Calculated properties

crystal; space group; system; method; remark; result
Sr2GaAl7; P-4m2; neutral Al-on-Ga antisite, 40-atom cell; BEEF-vdW; -; near-Fermi-level density of states (DOS, window half-width ≈ 0.4 eV) 0.268 states/eV per atom
HfZrAsP; #187; V_{Hf}×, 32-atom supercell; r²SCAN; -; "mean outward relaxation of the nearest neighbours around the defect -0.038 angstrom; maximum host-atom displacement 0.082 angstrom"
La2Ni2In; P4/mbm; -; LDA; -; near-Fermi-level density of states (DOS, window half-width ≈ 0.2 eV) 0.687 states/eV per atom
LiNbO3-type zinc metastannate; #161; -; LDA; -; mean atomic volume 11 Å³ per atom
VW3Se8; Pmm2; neutral W vacancy (site 1 of 3), 24-atom cell; PBEsol+DMFT; -; "largest screened d-shell local moment in the paramagnetic phase 0.256 Bohr magnetons; largest instantaneous d-shell moment m_inst 1.798 Bohr magnetons"
Mg₅TiIr₆; #71; (001) slab, 13.0 Å thick layer; HSE06; -; calculated E_g 0.0 eV
RbKCa₂Sb₂; #99; Sr_{Rb}, sublattice concentration 1/4; LDA; doubtful; "net μ_spin per cell 0.002 Bohr magnetons; highest spin magnetic moment among all atomic sites 0.000 Bohr magnetons"
Sb8SeS5Te6; Cm; -; HSE06+D3(BJ); -; calculated E_g 0.6 eV
Ti₂TaGe; #123; Pb_{Ge}, sublattice concentration 1/8; r²SCAN; -; near-Fermi-level density of states (DOS, window half-width ≈ 0.4 eV) 0.773 states/eV per atom
BaMgBi2O5; Immm; -; MACE-MPA-0 (machine-learned potential); -; max. Γ phonon freq. (computed cell) 670.8 cm⁻¹
CsBaIrH₆; #216; (110) slab, 11.7 Å thick layer; PBEsol; -; surface energy σ 0.2 J/m^2
Ag₄CdHgSn₂S₄Se₄; #1; -; optPBE-vdW; -; ΔE_mix vs. C2 Ag₂CdSnS₂Se₂ and C2 Ag₂HgSnS₂Se₂ 0.108 meV atom⁻¹
Ti₄V₂C₃N₃; #156; -; r²SCAN; -; "a 2.987 angstrom; unit cell dimension c 14.62 angstrom"
Mg₄IrRh₃; #166; Ir_{Mg}× (next to 3 Ir and 5 Rh), pure-element reservoirs, 32-atom supercell; r²SCAN; -; energy of formation 0.8 eV
BaPt₄Si₄; -; film with its surfaces parallel to the (100) planes, roughly 13 angstroms thick, using the ordered phase's crystallographic axes, outermost platinum atoms replaced by copper; PBEsol; -; "⟨d_NN⟩ 2.470 angstrom; vertical height h between the lowest and highest atoms 11.28 angstrom; nearest-neighbour separation between a substitutional atom and the host film 2.279 angstrom"
Zr₈Sn₃SiGe₄; #8; -; PBEsol; -; mean atomic volume 20 Å³ per atom
Ba₄SeTe₃; #47; Sb_{Te} (site 2 of 2), sublattice concentration 1/12; HSE06; -; substitution energy E_sub 2.7 eV
Ti₄C₃O; #166; (112̄0) slab, 7.6 Å thick layer; HSE06; -; near-Fermi-level density of states (DOS, window half-width ≈ 0.2 eV) 0.203 states/eV per atom
HfTi₂Si₂; #127; -; r2SCAN+SOC; -; mean atomic volume 16 Å³ per atom
NbAu2; P6/mmm; Ge substituting for Au, 1 in 18; SevenNet-l3i5 (machine-learned potential); -; substitution energy E_sub -0.1 eV
Rh₂Sn₃; #194; (112̄0) slab, 6.3 Å thick layer; r²SCAN; -; work function Φ 4.6 eV
Pt₂Ga₂Al; #164; (101̄0) slab, 11.0 Å thick layer; HSE06; -; calculated E_g 0.0 eV
CdSr₃CaO₅; #8; -; r²SCAN; -; ΔE_mix vs. C2/m CdSr₄O₅ and C2/m CdCa₄O₅ 14.74 meV atom⁻¹
ZrNbMoN3; P-3m1; neutral H interstitial, 48-atom cell, from the pure elements; r²SCAN; -; energy of formation 0.4 eV
Mg₆MnGa₂; #189; (101̄0) slab, 20.8 Å thick layer; vdW-DF-cx; "not the ground state; doubtful: it includes the strain energy of another functional's geometry"; surface energy σ 0.9 J/m^2
SrSbO2Cl; P21/m; (010) surface, 6.2 Å film; r²SCAN; -; surface energy σ 0.5 J/m^2
La₅Y₃S₈; #166; V_{La}× (site 1 of 3), pure-element reservoirs, 32-atom supercell; PBEsol; -; energy of formation 2.6 eV
HfRh₃B; #221; V_{Hf}×, pure-element reservoirs, 35-atom supercell; PBEsol; -; energy of formation 4.9 eV
Ni₂CuIn₂; #164; (101̄0) slab, 7.1 Å thick layer; r²SCAN; doubtful; near-Fermi-level density of states (DOS, window half-width ≈ 0.2 eV) 0.542 states/eV per atom
gamma-indium monoselenide; -; Au_{In} (site 2 of 2), sublattice concentration 1/14; r2SCAN+rVV10; -; substitution energy E_sub 2.2 eV
MgGa₆Al; #123; -; rSCAN; -; formation energy per atom 0.0 eV atom⁻¹
Ru₇Ni₃; #187; Pt_{Ru} (site 4 of 4), 4.76% Pt substitution; PBEsol; -; "near-Fermi-level density of states (DOS, window half-width ≈ 0.4 eV) 1.132 states/eV per atom; spin polarization P close to the Fermi level -17.99 %; net μ_spin per cell 3.687 Bohr magnetons; highest spin magnetic moment among all atomic sites 0.577 Bohr magnetons"